| Formula | Symmetry | System | experiment | Theory | Calculated band gap [eV] |
|---|---|---|---|---|---|
| FeTi2O5 | Cmcm | - | - | HSE06 | 1.81 |
| N-wollastonite (YSiO2N) | C2/c | - | - | HSE06 | 5.71 |
| rhombohedral CdIn2Se4 | R-3m, rhombohedral | - | CdIn2Se4 (phase not stated): band gap 1.55 eV (298 K) | HSE06+D3 | 0.77 |
| orthorhombic AgO3Pt | Cmcm, orthorhombic | - | - | r2SCANh | 0.00 |
| Na2(BH4)Br | I41/a | - | - | HSE06 | 6.78 |
| triclinic As12BeCd7P4Si7Ti | P1, triclinic | - | - | B3LYP | 1.98 |
| rhombohedral Mo16O87SeV16 | R3m, rhombohedral | - | - | HSE06 | 0.98 |
| rhombohedral Al2C3Cd4Nb4Ti2 | R-3m, rhombohedral | - | - | r2SCAN+rVV10 | 0.00 |
| CaCu6HgW8O32 | C2 | - | - | r2SCAN+U | 1.62 |
| orthorhombic O5PbTi2 | Pmmn, orthorhombic | - | - | r2SCANh | 3.59 |
| Mn5Si3 | P63/mcm | - | band gap 0 eV (metallic, no gap) | HSE06 | 0.00 |
| rhombohedral AlGeNi4Zn2 | R-3m, rhombohedral | - | - | r2SCAN | 0.00 |
| monoclinic C3Sr2 | C2/m, monoclinic | - | - | r2SCAN | 1.17 |
| scheelite-type MoO4Sr | - | - | - | HSE06 | 5.23 |
| orthorhombic Be3MgSe3Te | Pmn21, orthorhombic | - | - | HSE06 | 3.63 |
| monoclinic B3BeBiO7 | Pc, monoclinic | - | - | HSE06 | 4.73 |
| monoclinic Ca8Ge15HgO40 | Pm, monoclinic | - | - | r2SCANh | 2.38 |
| monoclinic Cu2HgSe2SiTe2 | C2, monoclinic | - | - | HSE06 | 0.84 |
| Na2Li9MgV11SiO36 | P1 | - | - | r2SCAN | 2.96 |
| monoclinic Li2O13Si6 | P21/c, monoclinic | - | - | HSE06 | 7.17 |
| Lu2AgCuO4 | P-6m2 | - | - | HSE06 | 3.11 |
| LiMg3AlTeSe4 | R-3m | - | - | HSE06 | 1.56 |
| monoclinic BaO6W2 | C2/m, monoclinic | - | - | r2SCAN+U | 1.85 |
| hexagonal InScSe2 | P63/mmc, hexagonal | start: HSE06 | - | GW (G₀W₀@HSE06) | 0.90 |
| rhombohedral AsLa2O2SbZn2 | R3m, rhombohedral | - | - | HSE06 | 0.93 |
| orthorhombic AgCdO4V | Pnma, orthorhombic | - | - | HSE06 | 3.53 |
| tetragonal Ga2MgTe4 | I-4, tetragonal | - | - | HSE06 | 2.18 |
| rhombohedral AsHgP | R3m, rhombohedral | - | - | HSE06 | 0.87 |
| Sr8Ca8Y7BeRu8O48 | P1 | - | - | HSE06 | 0.39 |
| tetragonal InLiN4Sn2 | I-42m, tetragonal | - | - | HSE06 | 1.46 |
| rhombohedral CoCrO3 | R3c, rhombohedral | - | - | r2SCAN | 0.87 |
| tetragonal Li2SnTe4Zn | I-4, tetragonal | - | - | an optimally tuned hybrid with spin-orbit coupling | 1.98 |